DFT results

| crystal | case | functional | remark | result |
|---|---|---|---|---|
| V_O in Ru(0001)/a-HfO2/Ru(0001) | in a-HfO2, 5.2 Å from the outermost atomic plane of the electrode at interface 2, coordinated by 3 Hf, 10.5×10¹³ cm⁻² | hybrid DFT (HSE06) | one site in one model; run without spin | stable charge state for E_F at the electrode Fermi level 2 e; Bader electron transfer from the defect to the electrode 0.80; minimum Hf–Hf separation across the vacancy 3.43 angstrom |
| La on Zr's site in a stack of monoclinic ZrO2(010) between TiN(001) electrodes | in the m-ZrO2 dielectric, 10.7 Å from the terminating plane of the electrode at interface 2, first shell of 7 O, density per area 9.2×10¹³ cm⁻² | DFT (r2SCAN) | one site in one model | stable charge state for E_F at the electrode Fermi level -1 e; Bader electron transfer from the defect to the electrode -0.37; Q_Bader(La) 2.14 e; nearest-neighbour distance of the La atom (La–O) 2.27 angstrom |
| an O vacancy in a stack of orthorhombic Hf0.5Zr0.5O2 between W(001) electrodes with 6.0 more O per nm² | 4.6 Å from the electrode's outer plane at interface 1, in the orthorhombic Hf0.5Zr0.5O2, at a site bonded to 2 Hf + 1 Zr, 7.5×10¹³ per cm² | hybrid DFT (HSE06) | one site in one model | stable charge state for E_F at the electrode Fermi level 2 e; Bader electron transfer from the defect to the electrode 0.77; closest Hf···Zr contact across the vacant site 3.83 angstrom |
| substitutional F on the O site in the TiN(001)/m-HfO2(010)/TiN(001) MIM stack, O-rich by 3.7 per nm² | in the m-HfO2 dielectric, 10.0 Å from the terminating plane of the electrode at interface 1, first shell of 3 Hf, density per area 9.4×10¹³ cm⁻² | LAK | one site in one model | stable charge state for E_F at the electrode Fermi level 1 e; Bader electron transfer from the defect to the electrode 0.59; Q_Bader(F) -0.82 e |